Calculated properties

At the ωB97M-V/SMD//B3LYP-D4 level, the aqueous reaction H2O2 + SiF2(OH)(OSiH3) → SiF2(OH)(OOH) + SiH3(OH) (undissociated molecules at 1 mol/L in pure water, no explicit solvent) (remark: checked against only a few measurements) shows a Gibbs free energy of reaction at 25 °C of 36.4 kJ mol⁻¹ and a reaction electronic energy of 40.2 kJ mol⁻¹. At the r2SCAN+rVV10//rev-vdW-DF2 level, the loss of one I atom from adsorbed MoOI2 to the Mo(110) surface, leaving MoOI* and I*, at an oxygen precoverage of 10.7 atoms per nm² (slab cell with a surface area of 1.12 nm²) (remark: the same calculation in rev-vdW-DF2 missed its lab check on clean surfaces' barriers; the layer rearranges into a higher form than its reference, and a lower one may exist; the layer has a lower arrangement that the search missed; the barrier may be too high, as the path starts above the reactants' lowest state; no saddle, and the path may rise further) shows a maximum energy along the proposed path relative to the separately adsorbed products of 2.58 eV. According to PBE0-D3(BJ)//ωB97X-D3(BJ), Cl-atom loss on electron ionization of gaseous In(SiCl3)Cl2 (products: In(SiCl3)Cl⁺ + Cl + 2 e⁻) (remark: not checked against measurements) has a 0 K thermochemical threshold energy of 10.82 eV. At the ωB97M-V//r2SCAN+rVV10 level, the reaction Ga* + 3 F* + 3 CH3COOH(g) → Ga vacancy + Ga(CH3COO)3(g) + 3 HF(g) at a top Ga atom (originally bonded to 3 F and 2 O) on fluorine-passivated β-Ga2O3(010) with 11.6 fluorine atoms per nm² (1.37 nm² slab cell) (remark: r2SCAN+rVV10 missed its lab check on which materials etch; the surface is metastable, as it has a lower form) shows a ΔE_rxn per atom removed (overall reaction) of 4.09 eV. At the r2SCAN ΔSCF on r2SCAN+rVV10 geometries level, a Cl atom (in Cl5Si2; bonded to Si, and to Al of the surface; Cl-Si 2.39 Å, Cl-surface Al 2.39 Å) of reacted Si2Cl6 (split into Cl5Si2 (on Al and O) and Cl (on Al)) on bare (0001) surface of α-Al2O3 (surface coverage 0.73 nm⁻²) (remark: not checked against measurements; other products may be lower) shows a Cl 2p3/2 BE shift (reference: Cl attached to Si in Si2Cl6 vapor) of -2.67 eV, a Cl 2p3/2 initial-state shift vs. Si-bound Cl in Si2Cl6(g) of -1.36 eV and a Cl 2p3/2 core-level shift minus its initial-state part, relative to Cl bonded to Si in gas-phase Si2Cl6 of -1.31 eV. At the r2SCAN meta-GGA level, tetragonal (P42/nmc) HfO2 doped with Si on 6.25% of the cation sites, plus uncompensated vacancies on 3.12% of the O sites (0 GPa, Hf30Si2O62 quasirandom supercell, single configuration) (remark: not checked against measurements; the tetragonal cell is distorted, and is tetragonal only on average; the cell is held, and may deform if free) shows an average high-frequency dielectric constant ε∞ of 4.99. According to r2SCAN + T-matrix and Boltzmann transport, a Zn-for-Cd substitution in zinc-blende cadmium(II) telluride (F-43m) (defect charge q = 0, n_def = 1 × 10^20 cm^-3, T = 300 K, RTA solution) (remark: this method missed its lab check; a lower structure may have been missed; this charge state may not be the stable one) has a phonon frequency at 50% thermal conductivity accumulation of 0.70 THz and a phonon MFP at 50% thermal conductivity accumulation of 170 nm. At the r2SCAN + Boltzmann transport with a constant mean free path level, Pd5Ga3 (Pbam) (r2SCAN structure, axes c < a < b) (remark: not checked against measurements) shows an orbital magnetoresistance with the field perpendicular to the current (three-axis average, field × mean free path = 100 T nm) of 2.4 %, an orbital magnetoresistance with the field perpendicular to the current (three-axis average, field × mean free path = 1000 T nm) of 51 %, an orbital LMR at B × MFP = 100 T nm (mean of three axes) of 1.5 % and an orbital LMR at B × MFP = 1000 T nm (mean of three axes) of 23 %.